Computed values

DFT-PBEsol run on V-doped Σ11 (113)[1-10] symmetric tilt grain boundary in fcc Cu, 1 solute atom per 0.85 nm² (remark: the same calculation in r2SCAN missed its lab check) finished: energy change on moving the solute from a substitutional site in bulk Cu to the most stable segregation site = -0.08 eV